DFT results

crystal, system, functional, remark, result
vacuum-separated HfO2 (001) slab containing 6 cation planes and constructed from the tetragonal structure (space group P42/nmc), "top and bottom surfaces each with 4 H2O added per 25 Å², Miller indices of the 3.6 × 3.6 × 5.2 Å cell", r²SCAN on r²SCAN+rVV10 geometries, not checked against measurements, bulk energy of the parent phase with respect to monoclinic P21/c bulk 147.5 meV per cation
F_O in a-InGaZnO4 (cooling rate 3 K/ps), "O site, defect-free cell: d(O–Ga) = 1.88 Å, d(O–Zn) = 2.02, 2.10 Å, d(O–In) = 2.29 Å", HSE06, "a learned potential made the glass; not checked against measurements; one site in one model; the ion has left its site, so it's more like an interstitial near a neutral vacancy", transition level ε(+/-) measured down from the CBM -0.75 eV
"SiOCH model surface of methylated a-SiO2 (2.8 Si-CH3/nm², 1.4 OH/nm²)", "inhibitor layer of hexamethyldisilazane (bound by SiMe3(NHSiMe3) + H* → SiC3H9* + SiC3H11N), in-plane cell area 1.45 nm²", ωB97M-V//r²SCAN+rVV10, r2SCAN+rVV10 missed its lab check on layers' densities and losses; another form might fill its gaps; one patch of a glass that a learned potential made; the slab may have a lower form, "saturated surface coverage, with filling stopped when sites run out or the energy gain per further molecule is more than 0.5 eV below that of the first 0.7 molecules per nm²"
amorphous In-Ga-Zn oxide (In:Ga:Zn = 1:3:2), "O atom (neighbours Ga at 1.88 Å (which has 4 O), Ga at 2.02 Å (5 O), In at 2.17 Å (6 O)), defect-free, quenched sample 3", r2SCAN, not checked against measurements; a learned potential made the glass, initial-state oxygen 1s core-electron binding energy minus its mean value in the film without defects -0.17 eV